Calculated properties

1. gas-phase reaction ZnMe(nPr) → ZnMe + nPr: a collision-limit estimate on PBE0-D3(BJ) (remark: not checked against measurements) log10 k∞ (s⁻¹), upper bound, 200 °C -11.4, log10 k∞ (s⁻¹), upper bound, 300 °C -6.2, log10 k∞ (s⁻¹), upper bound, 400 °C -2.5
2. gas-phase reaction TaCl5(NH3) → TaCl5 + NH3: a collision-limit estimate on ωB97M-V//PBE0-D3(BJ) (remark: not checked against measurements) log10 k∞ (s⁻¹), upper bound, 200 °C 4.9, log10 k∞ (s⁻¹), upper bound, 300 °C 7.1, log10 k∞ (s⁻¹), upper bound, 400 °C 8.7
3. gas-phase reaction GaCl(OiPr)2 → GaCl(OiPr) + OiPr: a collision-limit estimate on PBE0-D3(BJ) (remark: not checked against measurements) log10 k∞ (s⁻¹), upper bound, 200 °C -18.5, log10 k∞ (s⁻¹), upper bound, 300 °C -11.7, log10 k∞ (s⁻¹), upper bound, 400 °C -7.0
4. gas-phase reaction MoFCl4 → MoFCl3 + Cl: a collision-limit estimate on CCSD(T)//PBE0-D3(BJ) (remark: not checked against measurements) log10 k∞ (s⁻¹), upper bound, 200 °C -4.4, log10 k∞ (s⁻¹), upper bound, 300 °C -0.7, log10 k∞ (s⁻¹), upper bound, 400 °C 1.9
5. gas-phase reaction ReCp(CO)2(NCMe) → ReCp(CO)(NCMe) + CO, NCMe: acetonitrile: a collision-limit estimate on CCSD(T)//PBE0-D3(BJ) (remark: not checked against measurements; a ground state's spin is unsure) log10 k∞ (s⁻¹), upper bound, 200 °C -11.3, log10 k∞ (s⁻¹), upper bound, 300 °C -6.2, log10 k∞ (s⁻¹), upper bound, 400 °C -2.6
6. gas-phase reaction AuMe(C2Me2) → AuMe + butyne, C2Me2: 2-butyne, butyne: 2-butyne: a collision-limit estimate on CCSD(T)//PBE0-D3(BJ) (remark: not checked against measurements) log10 k∞ (s⁻¹), upper bound, 200 °C 4.6, log10 k∞ (s⁻¹), upper bound, 300 °C 6.7, log10 k∞ (s⁻¹), upper bound, 400 °C 8.2
7. the gas-phase reaction LaCl2(SMe) → LaCl2 + SMe: a collision-limit estimate on PBE0-D3(BJ) (remark: not checked against measurements) log10 k∞ (s⁻¹), upper bound, 200 °C -21.9, log10 k∞ (s⁻¹), upper bound, 300 °C -14.9, log10 k∞ (s⁻¹), upper bound, 400 °C -10.0
8. gas-phase reaction ZrI(OMe)3 → ZrI(OMe)2 + OMe: a collision-limit estimate on PBE0-D3(BJ) (remark: not checked against measurements) log10 k∞ (s⁻¹), upper bound, 200 °C -31.0, log10 k∞ (s⁻¹), upper bound, 300 °C -22.1, log10 k∞ (s⁻¹), upper bound, 400 °C -15.9